diffusion of S along the fcc Ir Σ5 (210)[001] symmetric tilt GB by r2SCAN (remark: this method missed its lab check) => segregation energy from its most stable site in bulk Ir (negative if bound) -1.98 eV
F diffusion along the coincidence-site-lattice interface between Ir(111) and Ta-terminated WC-structured TaN(0001), 16:13 lattice match, 13.9° rotation, strains of 2.7% and 2.7% in TaN by r2SCAN (remark: this method missed its lab check; an idealized interface; metastable, as the host can rebuild around the defect) => segregation energy from its most stable site in bulk Ir (negative if bound) -4.25 eV